[HSE06 on r2SCAN geometries] a-InGaZnO4 model prepared by cooling at 3 K/ps, O atom (bonded to 2 In and 1 Ga; 2.83 Å from the defect) at an O vacancy (charge +2; the missing O was bonded to 1 In and 2 Ga; nearest metals Ga at 2.4 Å, Zn at 2.7 Å, Ga at 2.7 Å, In at 2.8 Å and Zn at 2.8 Å) (remark: such values missed their lab check; a learned potential made the glass): C_Q(¹⁷O) = 5.70 MHz